Compound, Space group, System, Method, Remark, Result
Mn2SiMoC4, "P3m1, trigonal", -, PET-OMat-S (machine-learned potential), -, bulk modulus 215 GPa
Be4Se3O, Amm2, -, HSE06, -, calculated bandgap energy 1.85 eV
Ga3AlN4, "P-43m, cubic", (001) in-plane biaxial strain of +0.8%, r2SCAN, without LO-TO splitting, highest Γ-point phonon frequency 706 cm^-1
NbRu5, P-62m, -, WC, -, V/N 14.1 Å³/atom